First-principles data

Q: What does MACE-MPA-0 (machine-learned potential) give for monoclinic Rb$_{4}$Cu$_{3}$AuO$_{8}$ (#8)?
A: The bulk modulus is 35 GPa.

Task: estimate the SevenNet-0 (machine-learned potential) result for tetragonal Ti$_{5}$Ru (#123) (remark: doubtful: it relaxed to a cell whose proportions differ from the given one's by over 8%).
Answer: bulk modulus 109 GPa

Task: estimate the GGA-PBEsol result for tetragonal La$_{4}$YGa$_{5}$ (#123).
Answer: bulk modulus 61 GPa

Task: estimate the MACE-MPA-0 (machine-learned potential) result for monoclinic Au$_{3}$Ag$_{2}$In$_{2}$ (#12).
Answer: bulk modulus 64 GPa

Q: What does GGA-PBEsol give for tetragonal HfPtPd$_{2}$ (#139)?
A: The bulk modulus is 215 GPa.

Task: estimate the PET-OMat-S (machine-learned potential) result for Co2Ag3Al3 (Cm).
Answer: bulk modulus 118 GPa

Task: estimate the SevenNet-0 (machine-learned potential) result for Cu8Al3 (C2/m).
Answer: bulk modulus 128 GPa

Task: estimate the r²SCAN result for BaSr3SeTe3 (Amm2).
Answer: bulk modulus 36 GPa

Task: estimate the GGA-PBEsol result for cubic ZrAuZn$_{2}$ (#225).
Answer: bulk modulus 136 GPa

Q: What does r²SCAN give for tetragonal Mg$_{2}$Sc$_{3}$Zr (#123)?
A: The bulk modulus is 56 GPa.

Q: What does DFT-LDA give for tetragonal CaLa$_{2}$O$_{2}$ (#139)?
A: The bulk modulus is 32 GPa.

Q: What does MACE-MPA-0 (machine-learned potential) give for tetragonal Y$_{2}$Ge$_{3}$N$_{4}$O$_{3}$ (#113)?
A: The bulk modulus is 135 GPa.